First-principles data

At the DD-PBE0 on HSE06 geometries level, the Nb_Hf–H_i complex in baddeleyite-type hafnium oxide (charge -1, spin 1/2, about C1 symmetry, nucleus: O with 2 Hf at 2.02 to 2.11 Å and 1 Nb at 2.08 Å, 2.08 Å from the atom with the most spin) shows an isotropic ¹⁷O hyperfine coupling a of 3.74 MHz, an axial ¹⁷O hyperfine coupling b (A∥ = a + 2b) of -3.96 MHz, a quadrupole coupling eQVzz/h of ¹⁷O of -1.22 MHz and a net spin on the atom (in its Voronoi cell) of 0.040 electrons.